Simulation summary

GaW on an a-SiO$_{2}$ substrate was studied in DFT (r2SCAN) (remark: a learned potential made the glass), where its effective work function equals 4.365 eV, its vacuum WF of the gate electrode with the dielectric removed equals 4.435 eV and its unrelaxed work of adhesion equals 0.203 J/m^2.
AlN(10$\bar{1}$0) deposited on SrCaGe(100) was studied in r²SCAN+rVV10 with HSE06 band edges, where its VBO (film relative to the substrate) equals -3.17 eV and its CBO (film relative to the substrate) equals 1.61 eV.
Within r²SCAN+rVV10, Ta(110) in contact with SnO2-ended BaSnO$_{3}$(001) (cubic perovskite type) (remark: this method failed its lab check) is found to have an ideal work of separation of 2.93 J/m^2, an effective work of adhesion min(W$_{sep}$, 2γ_metal) of 2.93 J/m^2 and an equilibrium wetting angle θ$_{eq}$ of 89 degrees.
Within DFT (r2SCAN), largely disordered SrZr on an a-Al$_{2}$O$_{3}$ substrate, interfacial oxygen 2 nm⁻² (remark: a learned potential made the glass; this method failed its lab check) is found to have an effective work function of 3.295 eV.